{"compound": "orthorhombic Au2PdSrGe", "space_group": "Imm2", "method": "r2SCAN meta-GGA", "interband imaginary permittivity ε″ at 3 eV": 7.4, "interband imaginary permittivity ε″ at 5 eV": 4.7}
{"compound": "tetragonal TaLiO3", "space_group": "P4mm", "method": "r2SCAN meta-GGA", "electron effective mass in the ab plane [m0]": 0.34, "electron effective mass along the c axis [m0]": 26}
{"compound": "orthorhombic Mn2GeTe4", "space_group": "Pnma", "method": "r2SCAN+rVV10", "heat of formation [eV per atom]": -0.32}
{"compound": "Ti4ZnInO2", "space_group": "P-6m2", "method": "r2SCAN meta-GGA", "heat of formation [eV per atom]": -1.42}